## tetragonal CsTl2NbTe4 (I-42m)
DFT (PBEsol) results
remark: without LO-TO splitting
top optical phonon: 264 cm-1

## Ti12AgIn3 (P4/mmm), neutral Ti vacancy (site 1 of 5), 32-atom cell, from the pure elements
r2SCAN meta-GGA results
defect formation energy: 1.53 eV

## Ti4C2SSe (P-6m2), (11-20) surface, 8.0 Å film
BEEF-vdW results
remark: doubtful: it includes the strain energy of another functional's geometry
surface energy: 2.05 J/m2

## triclinic ReSi11N16 (P1)
WC results
largest spin moment on one atom: 0.362 μB

## tetragonal SrAgCu (I-4m2), Pt on the Cu site (Pt_Cu), 1 in 10
MACE-MPA-0 (machine-learned potential) results
substitution energy: -1.20 eV

## B20 RuSi, Mn on the Si site (Mn_Si), 1 in 16
BEEF-vdW results
theoretical gap between filled and empty levels: 0.000 eV

## trigonal GaAlAs2 (P3m1), Sn on the Al site (Sn_Al) (site 3 of 3), 1 in 9
HSE06 hybrid DFT results
remark: doubtful
theoretical widest gap near the Fermi level: 1.113 eV
net spin moment of the cell: 0.994 μB

## BaPt4Ge12 (Im-3), Cu substituting for Pt, 1 in 8
PET-MAD-S 1.6 (machine-learned potential) results
substitution energy: 1.75 eV

## tetragonal Be6Nb8V (P4/mbm), middle pair
HSE06 hybrid DFT results
remark: doubtful: it includes the strain energy of another functional's geometry
interaction energy of the pair (negative for attraction): -0.017 eV

## orthorhombic WTiMo2S8 (Pmm2), Sc on the Mo site (Sc_Mo) (site 2 of 2), 1 in 4
r²SCAN+D3(BJ) results
substitution energy: -0.72 eV

## hexagonal AuAg5(10-10) slab (P-62m), 17.1 Å film
EAM (force field) results
surface energy: 1.04 J/m2

## BaIr2 (P4332), Cu substituting for Ir, 1 in 16
r²SCAN+SOC results
remark: doubtful: it includes the strain energy of another functional's geometry
substitution energy: 1.33 eV

## monoclinic AgGaP2Se6 (C2)
mTASK results
hole mass (harmonic mean over directions): 0.749 m_e
median energy of the optical transitions: 5.995 eV

## tetragonal Ru4Ir4Ni(110) slab (I4/mmm), 11.3 Å film
DFT-LDA results
remark: doubtful: it includes the strain energy of another functional's geometry
surface energy: 4.06 J/m2

## monoclinic KRuOCl4 (C2/m)
rev-vdW-DF2 results
remark: doubtful: it relaxed to a cell whose proportions differ from the given one's by over 8%
net moment: 0.13 μB/atom

## tetragonal Sc2Ga2Al (P4/mbm), neutral vacant Ga site (Va_Ga), 30-atom cell
DFT (PBEsol) results
density of states within about 0.4 eV of the Fermi level: 0.501 states/eV per atom

## KCd2F5 (Immm), neutral Cd vacancy, 32-atom cell
DFT (PBEsol) results
net spin moment of the cell: 2 μB
largest spin moment on one atom: 0.161 μB

## orthorhombic BaCa2Sn (Cmcm)
r²SCAN+SOC results
volume: 40.0 Å³/atom

## tetragonal CrRh8(110) slab (I4/mmm), 11.3 Å film
r²SCAN+rVV10 results
theoretical band gap: 0.00 eV

## TaNbAsP (Cc), neutral Ta vacancy (site 2 of 2), 32-atom cell, from the pure elements
BEEF-vdW results
defect formation energy: 3.42 eV

## rhombohedral Ni6Ga8Al (R-3)
HSE06 hybrid DFT results
density of states within about 0.4 eV of the Fermi level: 0.214 states/eV per atom

## NbPd14Au (P4/mmm), neutral Pd vacancy (site 1 of 5), 32-atom cell
r2SCAN meta-GGA results
mean outward shift of the defect site's first shell of neighbours: -0.034 Å
largest shift of a host atom: 0.036 Å

## Pd2Se3 (R-3c), neutral Pd-on-Se antisite, 30-atom cell
OFR2 results
density of states within about 0.4 eV of the Fermi level: 0.541 states/eV per atom

## cubic Pt7Cu (Fm-3m), Ni on the Pt site (Ni_Pt) (next to 12 Pt), 1 in 28
DFT (PBEsol) results
density of states within about 0.4 eV of the Fermi level: 1.177 states/eV per atom